Simulation summary

Y-doped polar orthorhombic ZrO2 (Pca2₁) with Y on 6.25% of cation sites and charge-compensating vacancies on 1.56% of O sites, (001) layer, -3% biaxial strain, one quasi-random Zr30Y2O63 structure, lowest polarization-inversion path found with no constraint on the path, 32 formula units by GGA-PBEsol (remark: not checked against measurements; the path passes a structure below both polar states) -> polarization reversal barrier 24.9 meV per formula unit